DFT-r2SCAN predicts that Sc₄PTeSeS (P2/m) has an average nearest-neighbor distance at the 6-coordinate P site of 2.624 Å.